trigonal Ge₄S₇Se (space group No. 156) was studied in PBEsol+D3, where its calculated electronic gap between occupied and empty levels equals 0.000 eV. Within PBE+D3(BJ), monoclinic SnNbSe₂Te₂ (space group No. 10) is found to have a formation enthalpy of -0.39 eV per atom. Within DFT-PBE, rhombohedral Ga₃ScO₆ (space group No. 146) (remark: doubtful: it includes the strain energy of another functional's geometry) is found to have a formation enthalpy of -2.18 eV per atom. An In substitutional on Zn (site 3 of 3) in trigonal Zn₃Hg₃S₅Se (space group No. 156) (1 in 9) was studied in DFT-PBE (remark: doubtful: it includes the strain energy of another functional's geometry), where its energy of substitution equals 0.90 eV. rhombohedral GaInSc₂O₆ (space group No. 146) was studied in DFT (r2SCAN), where its average volume per atom equals 11.4 Å^3/atom. Within DFT-PBEsol, rhombohedral Al₃In₂P₄As (space group No. 160) (remark: without LO-TO splitting) is found to have a highest optical phonon frequency at Γ of 454 cm^-1. Within DFT (LDA), a (11-20)-oriented surface of breithauptite (NiSb) (5.9 Å film) is found to have a N(E) within ~0.4 eV of EF of 0.693 states/eV per atom. cubic BiNaSe₂(001) (space group No. 227) (9.1 Å film) was studied in HSE06@PBE, where its calculated band gap equals 1.85 eV. Within DFT (LDA), the (100) surface of LaRhGe3 (space group I4mm) (6.6 Å film) is found to have a WF of 4.20 eV. Within PW91, the (001) surface of rock-salt AgCl (space group Fm-3m) (16.3 Å film) (remark: doubtful: it includes the strain energy of another functional's geometry) is found to have a specific surface energy of 0.11 J m⁻². Within PET-OMAD-S (machine-learned potential), the (001) surface of Ru2GeSi (space group P21) (14.3 Å film) is found to have a specific surface energy of 2.43 J m⁻². Within DFT (LDA), orthorhombic Si₃C(110) (space group No. 44) (12.9 Å film) is found to have a calculated band gap of 0.00 eV.